bismuth oxysulfide (space group Pnnm); r2SCAN; u_rms(Bi) along a at 298 K: 0.106 Å; square root of the b-axis mean-square displacement of Bi at 298 K: 0.096 Å; root mean square atomic displacement (Bi, ∥ c, 298 K): 0.112 Å; u_rms(O) along a at 298 K: 0.089 Å; square root of the b-axis mean-square displacement of O at 298 K: 0.095 Å; root mean square atomic displacement (O, ∥ c, 298 K): 0.088 Å
Sr3Co2O4Cl2 (space group I4/mmm); r²SCAN+U; root mean square atomic displacement (Cl, ∥ c, 298 K): 0.106 Å; u_rms of Cl perpendicular to c at 298 K: 0.105 Å
NaBiCu2F8 (space group I422); r2SCAN; root mean square atomic displacement (Na, ∥ c, 298 K): 0.126 Å; u_rms of Na perpendicular to c at 298 K: 0.119 Å; root mean square atomic displacement (Bi, ∥ c, 298 K): 0.079 Å; u_rms of Bi perpendicular to c at 298 K: 0.087 Å; root mean square atomic displacement (Cu, ∥ c, 298 K): 0.091 Å; u_rms of Cu perpendicular to c at 298 K: 0.103 Å
Ag2Al2Te3S (space group C2); r²SCAN+rVV10; u_rms(Te) along a at 298 K: 0.128 Å; square root of the b-axis mean-square displacement of Te at 298 K: 0.120 Å; root mean square atomic displacement (Te, ∥ c, 298 K): 0.116 Å; u_rms(S) along a at 298 K: 0.106 Å; square root of the b-axis mean-square displacement of S at 298 K: 0.119 Å; root mean square atomic displacement (S, ∥ c, 298 K): 0.120 Å